| crystal | case | functional | remark | gallium-71 quadrupolar coupling C_Q [MHz] |
|---|---|---|---|---|
| amorphous Ga-Zn oxide (Ga:Zn = 5:1) | Ga atom (bonded to 4 O; 3.61 Å from the defect) at an O vacancy (charge +2; the missing O was bonded to 2 Ga and 1 Zn; nearest metals Zn at 2.1 Å, Ga at 2.4 Å, Ga at 2.6 Å, Ga at 2.9 Å and Ga at 3.2 Å) | LAK on r²SCAN geometries | such values missed their lab check; a learned potential made the glass | 6.6 |